First-principles data

According to TASK on r2SCAN+rVV10 geometries, 2H-phase WS₂ (P63/mmc) with 4.17% Ru-for-W substitution (dopant concentration 7.7×10²⁰ cm⁻³) (bulk layered crystal, periodic array of neutral dopants, at the undoped r2SCAN+rVV10 lattice, site symmetry mm2, no spin-orbit coupling) (remark: not checked against measurements; another form is close in energy, and other methods may prefer it; the valence band edge is ill-defined) has a computed mean energy of the lowest impurity band in the gap (above the valence band edge) of 0.32 eV, a computed bottom of the lowest impurity band in the gap (above the valence band edge) of 0.24 eV, a computed top of the lowest impurity band in the gap (above the valence band edge) of 0.38 eV, a filling of the lowest impurity band in the gap of 100 %, a share on Ru of the lowest impurity band in the gap of 23 % and a share on Ru's neighbors of the lowest impurity band in the gap of 13 %.